First-principles data

compound	space group	system	theory	result
YGe2TaO8	I-4	neutral Ge vacancy (site 2 of 2), 24-atom cell	PBEsol+SOC	net spin moment of the cell 3.999 μB; largest spin moment on one atom 0.612 μB; largest orbital moment on one atom, in size 0.006 μB
Co₃MoRh₃Ta	P6̄m2	-	AM05	density of states within about 0.4 eV of the Fermi level 0.925 states/eV per atom; spin polarisation near the Fermi level -4.94 %; largest spin moment on one atom 0.451 μB